Calculated properties

LC-ωPBE-D3(BJ)/SMD//B3LYP-D4 predicts that the aqueous cleavage of the Si-O bond of Si(OH)3-OH by water (helped by H2PO4⁻) (3 further explicit waters, etchant at 1 mol/L, associative path) (remark: this method missed its lab check) has a Gibbs free energy barrier at 25 °C (largest rise from the reactants or any preceding minimum) of 57.9 kJ/mol and a per-bond log10 TST rate (rate in s⁻¹) for 1 M etchant at T = 25 °C of 2.7.
PBE0-D3(BJ)/SMD//B3LYP-D4 predicts that the splitting of MoO₂(OH)-OMoO₂OH (model cluster for MoO₃) at its Mo–O bond by aqueous HF with two etchant molecules taking part (3 further explicit waters, etchant at 1 mol/L, its parts already together, an alternative to the lowest path found, a path on which the metal first binds the new group) (remark: this method missed its lab check; the metal has fewer neighbors than in many solids, so may react far more easily than its film; the metal may hold too few waters; ωB97M-V's barriers on metals are below measured ones; forms with a further bridge, which can be much lower, were left out) has a Gibbs free energy barrier at 25 °C (largest rise from the reactants or any preceding minimum) of 34.3 kJ/mol.
LC-ωPBE-D3(BJ)/SMD//B3LYP-D4 gives water-driven Si-H bond cleavage of the silicon native oxide model Si(OSiH₃)(SiH₃)₂-H in aqueous solution with H₃PO₄ assisting (3 further explicit waters, etchant at 1 mol/L, an alternative to the lowest path found, associative path) (remark: this method missed its lab check) a Gibbs free energy barrier at 25 °C (largest rise from the reactants or any preceding minimum) of 104.6 kJ/mol.
ωB97M-V/C-PCM//B3LYP-D4 gives water attack on cluster-modeled ZrO₂ (Zr(OH)₃-OZr(OH)₃) with Zr-O bond rupture in aqueous solution (6 further explicit waters, in pure water, hydrolysis) (remark: this method missed its lab check; the metal has fewer neighbors than in many solids, so may react far more easily than its film; the metal may hold too few waters; ωB97M-V's barriers on metals are below measured ones; forms with a further bridge, which can be much lower, were left out) a Gibbs free energy barrier at 25 °C (largest rise from the reactants or any preceding minimum) of 59.1 kJ/mol and a log₁₀(k_TST/s⁻¹) per bond (pure H₂O, 25 °C) of 2.4.
r2SCAN-D4/SMD//B3LYP-D4 predicts that the aqueous cleavage of the W-O bond of WO2(OH)-OWO2OH (a cluster model of WO3) by water (helped by NH3) (3 further explicit waters, etchant at 1 mol/L, hydrolysis) (remark: this method missed its lab check; the vibrations don't confirm a saddle; the metal has fewer neighbors than in many solids, so may react far more easily than its film; the metal may hold too few waters; ωB97M-V's barriers on metals are below measured ones; forms with a further bridge, which can be much lower, were left out) has a Gibbs free energy barrier at 25 °C (largest rise from the reactants or any preceding minimum) of 43.2 kJ/mol and a per-bond log10 TST rate (rate in s⁻¹) for 1 M etchant at T = 25 °C of 5.2.
ωB97M-V/C-PCM//B3LYP-D4 gives hydrolytic cleavage of the silicon–carbon bond of the low-k organosilicate model compound Si(OH)₃-CH₃ by H₃O⁺ in aqueous acid (6 further explicit waters, etchant at 1 mol/L, an alternative to the lowest path found, direct path with no adduct) (remark: this method missed its lab check; probably too high, as the hydronium must stay beside the bond) a Gibbs free energy barrier at 25 °C (largest rise from the reactants or any preceding minimum) of 179.4 kJ/mol.
PBE0-D3(BJ)/SMD//B3LYP-D4 gives Si–O bond cleavage in Si(OH)₃-OSi(OSiH₃)₃ (a cluster model of SiO₂) by HF together with H₃O⁺ in aqueous solution (3 further explicit waters, etchant at 1 mol/L, its parts already together, an alternative to the lowest path found, associative path) (remark: this method missed its lab check) a Gibbs free energy barrier at 25 °C (largest rise from the reactants or any preceding minimum) of 60.9 kJ/mol.
r2SCAN-D4/SMD//B3LYP-D4 predicts that the aqueous cleavage of the Si-O bond of Si-OH at a bridgehead of the cage Si(OSiH2O)3SiH (a cluster model of SiO2) by acid hydrolysis with H3O⁺ (3 further explicit waters, etchant at 1 mol/L, associative path) (remark: this method missed its lab check; probably too high, as the hydronium must stay beside the bond) has a Gibbs free energy barrier at 25 °C (largest rise from the reactants or any preceding minimum) of 80.0 kJ/mol and a per-bond log10 TST rate (rate in s⁻¹) for 1 M etchant at T = 25 °C of -1.2.
ωB97M-V/SMD//B3LYP-D4 predicts that the rupture of the Si–N linkage upon HF₂⁻ attack on SiF₃–NHSi(NH₂)₃ (a molecular model of silicon nitride) in aqueous media (3 further explicit waters, etchant at 1 mol/L, associative path) (remark: this method missed its lab check; another path, with a much lower barrier, may be taken instead; ωB97M-V's Si-N barriers are far below those from measured etch rates) has a Gibbs free energy barrier at 25 °C (largest rise from the reactants or any preceding minimum) of 42.9 kJ/mol and a per-bond log10 TST rate (rate in s⁻¹) for 1 M etchant at T = 25 °C of 5.3.
ωB97M-V/C-PCM//B3LYP-D4 predicts that the aqueous cleavage of the Si-N bond of SiF3-N(CH3)2 (a cluster model of SiCN) by HF2⁻ (3 further explicit waters, etchant at 1 mol/L, associative path) (remark: this method missed its lab check; ωB97M-V's Si-N barriers are far below those from measured etch rates) has a Gibbs free energy barrier at 25 °C (largest rise from the reactants or any preceding minimum) of 50.8 kJ/mol and a per-bond log10 TST rate (rate in s⁻¹) for 1 M etchant at T = 25 °C of 3.9.
ωB97M-V/C-PCM//B3LYP-D4 gives the aqueous cleavage of the Si-H bond of SiH2(CH3)-H (a cluster model of hydrogen-rich SiC or SiCO) by F⁻ (3 further explicit waters, etchant at 1 mol/L, associative path) (remark: this method missed its lab check) a Gibbs free energy barrier at 25 °C (largest rise from the reactants or any preceding minimum) of 105.8 kJ/mol and a per-bond log10 TST rate (rate in s⁻¹) for 1 M etchant at T = 25 °C of -5.7.
ωB97M-V/C-PCM//B3LYP-D4 predicts that the oxidation of Si(GeH₃)(SiH₃)(OH)–GeH₃ (SiGe model cluster) at the Si–Ge bond by CH3COOOH(aq) (3 further explicit waters, etchant at 1 mol/L, multistep oxidation) (remark: this method missed its lab check; ωB97M-V's barriers for Ge and SiGe are far above those from measured etch rates) has a Gibbs free energy barrier at 25 °C (largest rise from the reactants or any preceding minimum) of 93.2 kJ/mol and a per-bond log10 TST rate (rate in s⁻¹) for 1 M etchant at T = 25 °C of -3.5.
PBE0-D3(BJ)/SMD//B3LYP-D4 predicts that the aqueous cleavage of the Si-O bond of Si(OSiH3)3-OSiH3 (a cluster model of SiO2) by H3PO4 with H3O⁺ (3 further explicit waters, etchant at 1 mol/L, its parts already together, associative path) (remark: this method missed its lab check) has a Gibbs free energy barrier at 25 °C (largest rise from the reactants or any preceding minimum) of 83.1 kJ/mol and a log₁₀(k_TST/s⁻¹) per bond (25 °C, [preassociated etchant] = 1 M) of -1.8.
r2SCAN-D4/SMD//B3LYP-D4 predicts that Si(OH)₂F-CH₂SiH₃ (SiC or SiCO model cluster), Si-C bond cleavage by two HF in water (3 further explicit waters, etchant at 1 mol/L, its parts already together, an alternative to the lowest path found, associative path) (remark: this method missed its lab check) has a Gibbs free energy barrier at 25 °C (largest rise from the reactants or any preceding minimum) of 134.3 kJ/mol.
LC-ωPBE-D3(BJ)/SMD//B3LYP-D4 predicts that the aqueous cleavage of the Si-O bond of Si(CH=CH2)(CH3)2-OSiH3 (a cluster model of a silylated oxide or low-k film) by HF with H3O⁺ (3 further explicit waters, etchant at 1 mol/L, its parts already together, direct path with no adduct) (remark: this method missed its lab check) has a Gibbs free energy barrier at 25 °C (largest rise from the reactants or any preceding minimum) of 82.8 kJ/mol and a log₁₀(k_TST/s⁻¹) per bond (25 °C, [preassociated etchant] = 1 M) of -1.7.
ωB97M-V/C-PCM//B3LYP-D4 predicts that the aqueous cleavage of the Si-N bond of Si(NHSiH3)(NH2)2-NH2 (a cluster model of silicon nitride) by HF with H3PO4 (3 further explicit waters, etchant at 1 mol/L, its parts already together, an alternative to the lowest path found, associative path) (remark: this method missed its lab check; ωB97M-V's Si-N barriers are far below those from measured etch rates) has a Gibbs free energy barrier at 25 °C (largest rise from the reactants or any preceding minimum) of 69.2 kJ/mol.